| compound | case | theory | remark | ⁶⁹Ga isotropic hyperfine coupling [MHz] | ⁶⁹Ga anisotropic hyperfine parameter b (A∥ = a + 2b) [MHz] |
|---|---|---|---|---|---|
| beta-Ga2O3 | Sr substituting for Ga, charge +2, spin 3/2, on the Ga site with 6 O at a mean 2.00 Å, about Cs symmetry, nucleus: Ga with 4 O at 1.83 to 1.92 Å, 4.67 Å from the atom with the most spin, mean of 2 alike | DD-PBE0 on HSE06 geometries | a lower, rearranged state exists; a state with opposed spins is lower; the ground state is unsure; the isotropic part lacks core polarization | -15.8 | 0.23 |
| GaN | defect pair of In substituting for Ga and Ca substituting for Ga, charge +1, spin 1, about Cs symmetry, nucleus: Ga with 4 N at 1.93 to 1.95 Å, 4.67 Å from the atom with the most spin, mean of 2 alike | r2SCAN on HSE06 geometries | the isotropic part lacks core polarization; in a test radical the isotropic part was over 25% off the all-electron value | -8.94 | 1.31 |